Calculated properties

InGaZnO<sub>4</sub> (amorphous, low density, 5.53 g/cm³), O atom (bonded to 2 In, 1 Ga and 1 Zn; to 1 In, 1 Ga and 1 Zn without the defect; 2.64 Å from the defect) at an O vacancy holding one H (charge +1; as H on metal; the missing O was bonded to 2 In and 1 Ga; nearest metals Ga at 2.0 Å, In at 2.1 Å, In at 2.7 Å, Ga at 3.0 Å and Zn at 3.3 Å) | DFT-r2SCAN (remark: such values missed their lab check; a learned potential made the glass) | quadrupole coupling C_Q of ¹⁷O -2.59 MHz | field-gradient asymmetry η 0.13